Calculated properties

[DFT (r2SCAN)] Al at the Σ9 (221)[1-10] symmetric tilt grain boundary in fcc Rh, one solute atom per 0.87 nm² (remark: not checked against measurements; the host has moments that may be an artifact): segregation energy to the free surface, referenced to a substitutional solute in bulk Rh, most favourable site on either fracture surface (negative favours segregation) = -0.39 eV